Calculated properties

Compound  Space group  Case  Method  Remark  Surface energy [J m⁻²]
RbCsSiBrI<sub>5</sub>(0 1 0) surface  Imm2  slab thickness = 4.0 Å  DFT (LDA)  doubtful: it includes the strain energy of another functional's geometry  0.17
L10 NiCu  P4/mmm  (110) surface, 10.5 Å film  EAM (force field)  -  2.67
AgLi(0 0 1) surface  I4<sub>1</sub>/amd  slab thickness = 9.1 Å  PET-MAD-S 1.6 (machine-learned potential)  -  0.72
Li<sub>2</sub>Ba<sub>2</sub>CS(11-20) surface  P-6m2  slab thickness = 4.1 Å  PET-MAD-S 1.6 (machine-learned potential)  -  0.37
Cr<sub>2</sub>WSi<sub>6</sub>(0 0 1) surface  C222  slab thickness = 19.2 Å  DFT (r2SCAN)  doubtful: it includes the strain energy of another functional's geometry  1.96
ordered AlAs<sub>0.2</sub>Sb<sub>0.8</sub>(11-20) surface  R3m  slab thickness = 8.6 Å  PBE+D3(BJ)  doubtful: it includes the strain energy of another functional's geometry  0.77
Sc2O3  R-3c  (0001) surface, 9.6 Å film  rigid-ion Morse (force field)  -  3.05
NiPtGeSi(0 1 0) surface  Pmc2<sub>1</sub>  slab thickness = 6.0 Å  DFT-PBEsol  doubtful: it includes the strain energy of another functional's geometry  2.09
VCa<sub>2</sub>N<sub>3</sub>(0 0 1) surface  C2/c  slab thickness = 5.7 Å  DFT (r2SCAN)  -  1.21
W<sub>2</sub>Ti(1 0 0) surface  C2/m  slab thickness = 3.9 Å  EAM (force field)  -  2.31
Hf2Zr3N5  C2/m  (100) surface, 9.3 Å film  MACE-MPA-0 (machine-learned potential)  -  2.51
NiPdGeSi(0 0 1) surface  P2<sub>1</sub>/m  slab thickness = 18.0 Å  DFT-PBE  doubtful: it includes the strain energy of another functional's geometry  1.18